DFT results

formula; case; method; remark; ionisation potential from the bulk valence band maximum averaged over the two faces [eV]
T-phase (P42/nmc) HfO2 (001) film with 6 layers of metal ions and vacuum on both sides; O exchanged for NH on both surfaces at 1 per 25 Å² each, indexed to lattice parameters 3.6, 3.6 and 5.2 Å; r2SCAN+rVV10; "the same calculation in HSE06 missed its lab check; it may have no barrier to the lower form; sensitive to the arrangement of H; only metastable; the k-mesh can miss a band edge"; 7.29